Calculated properties

With HSE06 on r²SCAN geometries, we obtain for an O atom (bonded to 1 In, 1 Ga and 1 Zn; 3.11 Å from the defect) at an O vacancy holding two H (charge +2; as one H on metal and a hydroxyl; the missing O was bonded to 1 In, 1 Ga and 2 Zn; nearest metals Ga at 1.7 Å, Zn at 2.1 Å, Zn at 2.3 Å, In at 2.8 Å and Ga at 3.5 Å) in a-In–Ga–Zn–O with cation ratio In:Ga:Zn = 1:3:2 (remark: such values missed their lab check; a learned potential made the glass) a ¹⁷O C_Q of 5.67 MHz.
With r²SCAN+rVV10, we obtain for Hf<sub>0.5</sub>Zr<sub>0.5</sub>O<sub>2</sub> in the tetragonal P42/nmc structure with Sr replacing 6.25% of the cations, charge-balanced by vacancies on 3.12% of the O sites (coherent with the (001) plane of the polar phase at -2% biaxial strain, in its own most stable orientation, one SQS supercell (Hf<sub>15</sub>Zr<sub>15</sub>Sr<sub>2</sub>O<sub>62</sub>)) (remark: the tetragonal cell is distorted, and is tetragonal only on average) a mass density of 8.117 g/cm³ and an effective polar phonon frequency of 261 cm-1.
With rev-vdW-DF2, we obtain for one platinum atom incorporated on the silicon sublattice of NiSi at 3.3 Å below the Ni/Si-terminated (010) face (crystal axes b, a, c in order of increasing length) (remark: this method missed its lab check on pure metals) an energy to replace one silicon atom with platinum using the elemental solids as reservoirs of 1.01 eV and an energy of segregation from the corresponding site 5.0 Å deep to this site (negative if favorable) of -0.50 eV.
With transition-state theory on rev-vdW-DF2//r²SCAN+rVV10, we obtain for the etch step (*O)2SiF2 + HF(g) + H2O(g) → (*O)SiF3 + *OH + H2O(g) (HF breaking the Si-O back bond, with H2O as the proton's relay) on amorphous SiO<sub>2</sub> surface with an OH density of 4.1 nm⁻² (starting geometry around one Si atom: Si-F bonds of 1.58 and 1.58 Å, Si-O bonds of 1.59 and 1.61 Å, in a cell of 1.45 nm²) (remark: r2SCAN+rVV10 missed its lab check on barriers; one patch of a glass that a learned potential made; one site of one small amorphous model; the products lie above the transition state; the reference surface relaxed to a lower form; the surface is metastable, as it has a lower form) a base-10 logarithm of the forward rate constant in s⁻¹ at 25 °C, with the adsorbed state as the initial state of -0.8, a base-10 logarithm of the forward rate constant in s⁻¹ at 250 °C, with the adsorbed state as the initial state of 4.3 and a base-10 logarithm of the forward rate constant in s⁻¹ at 600 °C, with the adsorbed state as the initial state of 7.0.